According to PET-OMAD-S (machine-learned potential), Hf2TiMoN4 in #160 (+2.25% equibiaxial strain in (11-20), other strain components zero) has a strain energy of 17.13 meV atom⁻¹ and a mean in-plane normal stress in the tension-positive convention of 11.25 GPa.
At the optB88-vdW level, TlSe-type InTe (+1.5% [100]/[001] shear strain) shows a strain energy of 0.323 meV atom⁻¹ and a stress in shear of 0.202 GPa.